Computed values

- L-antimony(III) oxide fluoride: an optimally tuned hybrid (PBE-based, with a spin-orbit correction) calculated direct–fundamental bandgap difference (optimally tuned hybrid functional) 0.36 eV
- Zn9Ge8Ta2O30 [R-3]: an optimally tuned hybrid (PBE-based, with a spin-orbit correction) calculated direct–fundamental bandgap difference (optimally tuned hybrid functional) 0.02 eV
- TaO(AsO4) [C2/c]: an optimally tuned hybrid (PBE-based, with a spin-orbit correction) calculated direct–fundamental bandgap difference (optimally tuned hybrid functional) 0.02 eV
- zinc silicon diarsenide [P-42c]: an optimally tuned hybrid (PBE-based, with a spin-orbit correction) calculated direct–fundamental bandgap difference (optimally tuned hybrid functional) 0.37 eV
- Ba3Sr3Be2O8 [C2]: an optimally tuned hybrid (PBE-based, with a spin-orbit correction) calculated direct–fundamental bandgap difference (optimally tuned hybrid functional) 0.00 eV
- ZnSc2Se4 [Fd-3m]: an optimally tuned hybrid (PBE-based, with a spin-orbit correction) calculated direct–fundamental bandgap difference (optimally tuned hybrid functional) 0.00 eV
- Mg2CdBe2Te5 [P21]: an optimally tuned hybrid (PBE-based, with a spin-orbit correction) calculated direct–fundamental bandgap difference (optimally tuned hybrid functional) 0.09 eV
- α-gallium trifluoride: an optimally tuned hybrid (PBE-based, with a spin-orbit correction) calculated direct–fundamental bandgap difference (optimally tuned hybrid functional) 0.05 eV
- Ba4B11O20F [Cmc21]: an optimally tuned hybrid (PBE-based, with a spin-orbit correction) calculated direct–fundamental bandgap difference (optimally tuned hybrid functional) 0.00 eV
- β-Ga2O3 [C2/m]: an optimally tuned hybrid (PBE-based, with a spin-orbit correction) calculated direct–fundamental bandgap difference (optimally tuned hybrid functional) 0.00 eV
- Ba27O26(O2) [I4/mmm]: an optimally tuned hybrid (PBE-based, with a spin-orbit correction) calculated direct–fundamental bandgap difference (optimally tuned hybrid functional) 0.08 eV
- NaSrCaInO4 [P2/c]: an optimally tuned hybrid (PBE-based, with a spin-orbit correction) calculated direct–fundamental bandgap difference (optimally tuned hybrid functional) 0.09 eV
- Lu3CuSiS7 [P63]: an optimally tuned hybrid (PBE-based, with a spin-orbit correction) calculated direct–fundamental bandgap difference (optimally tuned hybrid functional) 0.00 eV
- disodium molybdate [Fddd]: an optimally tuned hybrid (PBE-based, with a spin-orbit correction) calculated direct–fundamental bandgap difference (optimally tuned hybrid functional) 0.03 eV
- SrLaAlGeO6 [R3]: an optimally tuned hybrid (PBE-based, with a spin-orbit correction) calculated direct–fundamental bandgap difference (optimally tuned hybrid functional) 0.00 eV
- ordered GeSe0.5S1.5 [P42/nmc]: an optimally tuned hybrid (PBE-based, with a spin-orbit correction) calculated direct–fundamental bandgap difference (optimally tuned hybrid functional) 0.00 eV
- Ba6In2O9 [I4/m]: an optimally tuned hybrid (PBE-based, with a spin-orbit correction) calculated direct–fundamental bandgap difference (optimally tuned hybrid functional) 0.00 eV
- NaLiMgSiTe4 [Pc]: an optimally tuned hybrid (PBE-based, with a spin-orbit correction) calculated direct–fundamental bandgap difference (optimally tuned hybrid functional) 0.23 eV
- indium(III) arsenate [Pnma]: an optimally tuned hybrid (PBE-based, with a spin-orbit correction) calculated direct–fundamental bandgap difference (optimally tuned hybrid functional) 0.22 eV
- Cs4Rb2MgV2O8Te [P-3m1]: an optimally tuned hybrid (PBE-based, with a spin-orbit correction) calculated direct–fundamental bandgap difference (optimally tuned hybrid functional) 0.18 eV
- SrAu2SnS4 [C2221]: an optimally tuned hybrid (PBE-based, with a spin-orbit correction) calculated direct–fundamental bandgap difference (optimally tuned hybrid functional) 0.42 eV
- ordered Mg0.5Cd0.5Te [I-42d]: an optimally tuned hybrid (PBE-based, with a spin-orbit correction) calculated direct–fundamental bandgap difference (optimally tuned hybrid functional) 0.00 eV
- ZnO [Pm-3n]: an optimally tuned hybrid (PBE-based, with a spin-orbit correction) calculated direct–fundamental bandgap difference (optimally tuned hybrid functional) 0.00 eV
- Al3F11 [P21/c]: an optimally tuned hybrid (PBE-based) calculated direct–fundamental bandgap difference (optimally tuned hybrid functional) 0.04 eV, tuned short-range Fock exchange fraction α 49.2 %, mean-square spread of the Wannier orbital chosen for optimal tuning 0.52 Å²
- Na6(BO4)(BO3) [P-1]: an optimally tuned hybrid (PBE-based) calculated direct–fundamental bandgap difference (optimally tuned hybrid functional) 0.13 eV, tuned short-range Fock exchange fraction α 41.8 %, mean-square spread of the Wannier orbital chosen for optimal tuning 1.72 Å²
- Pb2Ti3O8 [C2/m]: an optimally tuned hybrid (PBE-based, with a spin-orbit correction) calculated direct–fundamental bandgap difference (optimally tuned hybrid functional) 0.23 eV
- MgBe3Po2Te2 [P-4m2]: an optimally tuned hybrid (PBE-based, with a spin-orbit correction) calculated direct–fundamental bandgap difference (optimally tuned hybrid functional) 0.02 eV
- BaGa2Te4 [I422]: an optimally tuned hybrid (PBE-based, with a spin-orbit correction) calculated direct–fundamental bandgap difference (optimally tuned hybrid functional) 0.65 eV
- Li2SrGeS4 [I-42m]: an optimally tuned hybrid (PBE-based, with a spin-orbit correction) calculated direct–fundamental bandgap difference (optimally tuned hybrid functional) 0.00 eV